Ge1 Pt2 Si1 (P21/m), under biaxial strain of +1.5% in the (010) plane, other dimensions fixed by PBE → density of states within about 0.2 eV of the Fermi level 0.288 states/eV per atom, energy relative to the unstrained cell 7.032 meV/atom, mean in-plane stress, positive in tension 4.622 GPa
Ge2 Ti1 Zr1 (R-3m), ε_[0001] = +0.8%, uniaxial by revTPSS → density of states within about 0.2 eV of the Fermi level 0.271 states/eV per atom
Al4 Au1 (Ccce) by PBEsol → density of states within about 0.2 eV of the Fermi level 0.332 states/eV per atom
Cr4CN3 (Pm-3m), at 7.5 GPa by r2SCAN → density of states within about 0.2 eV of the Fermi level 0.510 states/eV per atom, spin polarisation near the Fermi level 76.19 %, largest spin moment on one atom 2.419 μB